First-principles data

compound  space group  system  method  result
SiGe  P-6m2  -  PET-OMat-S (machine-learned potential)  wavenumber of the lowest-lying optical phonon at the Brillouin zone centre (negative if imaginary) 75.78 cm^-1
rhombohedral GaS  R3m  +3.6% strain along the [0001] axis, no transverse cell relaxation  PBE  hole effective mass (harmonic mean over directions) 0.498 m_e